Calculated properties

r2SCAN+rVV10 gives the reaction N-AlEt2* + N2H4 → N-AlEt(NHNH2)* + C2H6 (co-reactant's ligand exchange; following N-H* + AlEt3 → N-AlEt2* + C2H6; the grafted Al is bonded to one N and two NH2 of the surface) on β-Si$_3$N$_4$(0001) surface with 6.0 NH$_2$/nm² and 6.0 NH/nm² (1.50 nm² supercell) an E$_{HOMO}$ (slab, vs. vacuum, before reaction) of -4.68 eV, an E$_{LUMO}$ of the slab vs. vacuum (before the step) of -0.77 eV and an outward dipole moment of the cell at the transition state relative to the unreacted surface of 0.00 e Å.